Calculated properties

Within DFT-LDA, single-layer SnS-type SiGeS2 with upper Si/S and lower Ge/S atoms (uniform switching path, fixed lattice constants) (remark: not checked against measurements; the gap closes away from the polar form, so it's sensitive to the k-mesh) is found to have a transition barrier between opposite polarization states of 458.61 meV per 4-atom cell.

an SnS-type monolayer of SnSiSSe (Si and S above, Sn and Se below) (uniform polarization reversal at fixed lattice) was studied in HSE06 on r2SCAN+rVV10 geometries (remark: not checked against measurements; not at this method's own saddle), where its transition barrier between opposite polarization states equals 940.33 meV per 4-atom cell.

an SnS-type monolayer of SiTe (uniform polarization reversal at fixed lattice) was studied in r2SCAN+rVV10 (remark: not checked against measurements; the gap closes away from the polar form, so it's sensitive to the k-mesh), where its transition barrier between opposite polarization states equals 105.81 meV per 4-atom cell.

Within HSE06 on r2SCAN+rVV10 geometries, the SnS-type PbSnSSe monolayer with an upper Sn–S sublayer and a lower Pb–Se sublayer (uniform switching path, fixed lattice constants) (remark: not checked against measurements; not at this method's own saddle) is found to have a transition barrier between opposite polarization states of 62.98 meV per 4-atom cell.

an SnS-type monolayer of SnSiS2 (Si and S above, Sn and S below) (uniform polarization reversal at fixed lattice) was studied in DFT-LDA (remark: not checked against measurements; the gap closes away from the polar form, so it's sensitive to the k-mesh), where its transition barrier between opposite polarization states equals 306.10 meV per 4-atom cell.